DFT results

1. intermetallic Sr2NiRhGa4 (Amm2, no. 38): r2SCAN mean Bader basin volume (Sr) 19.8 Å³, mean Bader basin volume (Ni) 17.3 Å³, mean Bader basin volume (Rh) 23.0 Å³, mean Bader basin volume (Ga) 21.4 Å³
2. C2H14CuF8N2O4V2 (P-1, no. 2): r2SCAN+U+rVV10 mean Bader basin volume (F) 13.8 Å³
3. intermetallic Fe2PdPt3 (Fddd, no. 70): r2SCAN mean Bader basin volume (Fe) 10.2 Å³, mean Bader basin volume (Pd) 14.2 Å³, mean Bader basin volume (Pt) 17.3 Å³
4. YbSnF6 (R-3): r2SCAN mean Bader basin volume (Yb) 14.5 Å³, mean Bader basin volume (Sn) 10.3 Å³, mean Bader basin volume (F) 17.8 Å³
5. AgAsSeS (Pm): r2SCAN mean Bader basin volume (Ag) 20.2 Å³, mean Bader basin volume (As) 19.4 Å³, mean Bader basin volume (Se) 25.6 Å³, mean Bader basin volume (S) 23.8 Å³
6. intermetallic U3Ru4Al12 (P63/mmc, no. 194): r2SCAN mean Bader basin volume (U) 22.1 Å³, mean Bader basin volume (Ru) 33.1 Å³, mean Bader basin volume (Al) 9.9 Å³
7. EuEr2S4 (Pnma): r2SCAN mean Bader basin volume (Eu) 20.0 Å³, mean Bader basin volume (Er) 14.8 Å³, mean Bader basin volume (S) 28.8 Å³
8. indium zirconium selenide InZr4Se8 (R-3m, no. 166): r2SCAN+rVV10 mean Bader basin volume (In) 24.6 Å³, mean Bader basin volume (Zr) 13.6 Å³, mean Bader basin volume (Se) 34.2 Å³
9. Pb2ZnSi2O7 (P-421m, no. 113): r2SCAN mean Bader basin volume (Pb) 22.0 Å³, mean Bader basin volume (Zn) 10.6 Å³, mean Bader basin volume (Si) 2.8 Å³, mean Bader basin volume (O) 15.7 Å³
10. tungsten ruthenium zinc boride W2Ru5ZnB2 (P4/mbm, no. 127): r2SCAN mean Bader basin volume (W) 14.0 Å³, mean Bader basin volume (Ru) 14.4 Å³, mean Bader basin volume (Zn) 10.4 Å³, mean Bader basin volume (B) 6.4 Å³
11. calcium gadolinium oxide Ca3Gd4O9 (R3, no. 146): r2SCAN mean Bader basin volume (Ca) 13.0 Å³, mean Bader basin volume (Gd) 15.1 Å³, mean Bader basin volume (O) 16.8 Å³
12. barium strontium tin oxide Ba2SrSnO (Imma, no. 74): r2SCAN+rVV10 mean Bader basin volume (Ba) 28.4 Å³, mean Bader basin volume (Sr) 21.7 Å³, mean Bader basin volume (Sn) 57.6 Å³, mean Bader basin volume (O) 16.6 Å³
13. Ba2Cr2OSe2F2 (I4/mmm): r2SCAN mean Bader basin volume (Ba) 23.9 Å³, mean Bader basin volume (Cr) 11.3 Å³, mean Bader basin volume (O) 13.2 Å³, mean Bader basin volume (Se) 30.8 Å³, mean Bader basin volume (F) 14.5 Å³
14. cobalt aluminum chromium sulfide CoAl2Cr3S8 (R3m, no. 160): r2SCAN mean Bader basin volume (Co) 13.8 Å³, mean Bader basin volume (Al) 5.1 Å³, mean Bader basin volume (Cr) 9.6 Å³, mean Bader basin volume (S) 24.1 Å³
15. Cr3Fe3GeAs2 (P-62m, no. 189): r2SCAN mean Bader basin volume (Cr) 11.8 Å³, mean Bader basin volume (Fe) 12.3 Å³, mean Bader basin volume (Ge) 16.6 Å³, mean Bader basin volume (As) 19.6 Å³
16. barium gold phosphide Ba6Au2P (Pnnm, no. 58): r2SCAN mean Bader basin volume (Ba) 46.7 Å³, mean Bader basin volume (Au) 57.8 Å³, mean Bader basin volume (P) 45.2 Å³
17. tantalum vanadium gallium carbide TaVGaC (P-6m2, no. 187): r2SCAN mean Bader basin volume (Ta) 13.5 Å³, mean Bader basin volume (V) 9.6 Å³, mean Bader basin volume (Ga) 18.3 Å³, mean Bader basin volume (C) 10.9 Å³
18. FeSbO2F2 (C2/c, no. 15): r2SCAN+U mean Bader basin volume (Fe) 7.4 Å³, mean Bader basin volume (Sb) 19.2 Å³, mean Bader basin volume (O) 13.4 Å³, mean Bader basin volume (F) 13.0 Å³
19. yttrium selenide Y5Se6 (C2/m, no. 12): r2SCAN+rVV10 mean Bader basin volume (Y) 15.6 Å³, mean Bader basin volume (Se) 33.4 Å³
20. yttrium ruthenium silicide YRu4Si2 (P42/mnm, no. 136): r2SCAN mean Bader basin volume (Y) 14.2 Å³, mean Bader basin volume (Ru) 16.7 Å³, mean Bader basin volume (Si) 13.2 Å³
21. Li2Mg2NiPtIn2 (P-4m2, no. 115): r2SCAN mean Bader basin volume (Li) 3.5 Å³, mean Bader basin volume (Mg) 6.5 Å³, mean Bader basin volume (Ni) 24.2 Å³, mean Bader basin volume (Pt) 33.6 Å³, mean Bader basin volume (In) 25.8 Å³
22. fcc Pr (Fm-3m): r2SCAN mean Bader basin volume (Pr) 36.4 Å³
23. intermetallic SrPt2ZnGa (I-4m2, no. 119): r2SCAN mean Bader basin volume (Sr) 18.0 Å³, mean Bader basin volume (Pt) 26.4 Å³, mean Bader basin volume (Zn) 13.8 Å³, mean Bader basin volume (Ga) 15.0 Å³
24. intermetallic La2Pd2In3 (C2/m, no. 12): r2SCAN mean Bader basin volume (La) 24.0 Å³, mean Bader basin volume (Pd) 23.7 Å³, mean Bader basin volume (In) 24.5 Å³
25. Gd2Mn3Sb4S12 (P-1, no. 2): r2SCAN mean Bader basin volume (Gd) 16.6 Å³, mean Bader basin volume (Mn) 11.8 Å³, mean Bader basin volume (Sb) 21.8 Å³, mean Bader basin volume (S) 25.5 Å³
26. intermetallic HfNbMo6 (Amm2, no. 38): r2SCAN mean Bader basin volume (Hf) 13.4 Å³, mean Bader basin volume (Nb) 14.8 Å³, mean Bader basin volume (Mo) 17.2 Å³
27. C10H8Cl2N2OSV (P-1, no. 2): r2SCAN+rVV10 mean Bader basin volume (N) 12.2 Å³, mean Bader basin volume (H) 6.0 Å³, mean Bader basin volume (V) 8.5 Å³, mean Bader basin volume (C) 10.5 Å³, mean Bader basin volume (O) 19.9 Å³, mean Bader basin volume (S) 25.5 Å³
28. CsRbYb2P2 (P4mm): r2SCAN+rVV10 mean Bader basin volume (Cs) 40.7 Å³, mean Bader basin volume (Rb) 31.5 Å³, mean Bader basin volume (Yb) 19.1 Å³, mean Bader basin volume (P) 42.4 Å³
29. In2SbAs (I-42d, no. 122): r2SCAN+rVV10 mean Bader basin volume (In) 25.4 Å³, mean Bader basin volume (Sb) 40.7 Å³, mean Bader basin volume (As) 33.4 Å³
30. yttrium platinum germanide YPtGe (P-6m2, no. 187): r2SCAN mean Bader basin volume (Y) 14.6 Å³, mean Bader basin volume (Pt) 25.3 Å³, mean Bader basin volume (Ge) 19.7 Å³
31. Ba5(AsO4)3Cl apatite: r2SCAN mean Bader basin volume (Ba) 24.5 Å³, mean Bader basin volume (As) 8.0 Å³, mean Bader basin volume (O) 16.7 Å³, mean Bader basin volume (Cl) 29.8 Å³
32. Mg8PdAu2 (Immm): r2SCAN mean Bader basin volume (Mg) 7.4 Å³, mean Bader basin volume (Pd) 52.0 Å³, mean Bader basin volume (Au) 49.2 Å³